magnesium-doped Hf0.25Zr0.75O2 in the polar Pca2_1 phase, Mg on 6.25% of cation sites with compensating V_O on 3.12% of O sites (stress-free, one quasi-random Zr23Hf7Mg2O62 cell) was studied in r2SCAN+rVV10 (remark: not checked against measurements), where its bulk modulus (Voigt–Reuss–Hill average) equals 207 GPa and its modulus of rigidity (Hill average) equals 96 GPa.